Formula, System, Theory, Remark, Result
isolated slab with 6 metal-atom layers built from bulk P21/c Hf0.5Zr0.5O2 in the (011) orientation, "Hf and Zr in alternate planes, bare", r²SCAN+rVV10, not checked against measurements, average cation Bader charge in cation layer 1 from the surface (averaged over both surfaces) 2.59 e; average cation Bader charge in cation layer 2 from the surface (averaged over both surfaces) 2.65 e; average cation Bader charge in cation layer 3 from the surface (averaged over both surfaces) 2.66 e
isolated slab with 6 metal-atom layers built from bulk P21/c HfO2 in the (100) orientation, with 2 H2O taken up on each face per 27 Å² cell, r²SCAN+rVV10, not checked against measurements, average cation Bader charge in cation layer 1 from the surface (averaged over both surfaces) 2.67 e; average cation Bader charge in cation layer 2 from the surface (averaged over both surfaces) 2.66 e; average cation Bader charge in cation layer 3 from the surface (averaged over both surfaces) 2.65 e
isolated slab with 8 metal-atom layers built from bulk P21/c ZrO2 in the (011) orientation, with 3 × (O added as a peroxide) on each face per 38 Å² cell, r²SCAN+rVV10, not checked against measurements, average cation Bader charge in cation layer 1 from the surface (averaged over both surfaces) 2.61 e; average cation Bader charge in cation layer 2 from the surface (averaged over both surfaces) 2.64 e; average cation Bader charge in cation layer 3 from the surface (averaged over both surfaces) 2.68 e; average cation Bader charge in cation layer 4 from the surface (averaged over both surfaces) 2.67 e